Calculated properties

Within MACE-MPA-0+D3(BJ) (machine-learned potential), LiO$_2$Br (P4$_2$/ncm) (-2.4% biaxial strain parallel to (001)) is found to have a cell volume per atom of 13.5 A^3/atom.